wurtzite BeO, N_O | DFT (r2SCAN) | distance between N and its nearest neighbor Be in the +1 charge state: 1.70 Å | off-centre displacement of the N atom at charge +1: 0.18 Å